DFT results

DFT (PBEsol) predicts that Cd3HgSn4S4 [Cm] (remark: doubtful: the cell and its end members may not have kept one structure) has an energy of mixing ΔE_mix (reference states: HgSnS and CdSnS, both in space group P21/m) of -7.212 meV atom⁻¹.
r2SCAN meta-GGA gives CdHg3Sn4S4 [Cm] (remark: doubtful: it includes the strain energy of another functional's geometry) an energy of mixing ΔE_mix (reference states: HgSnS and CdSnS, both in space group P21/m) of 6.303 meV atom⁻¹.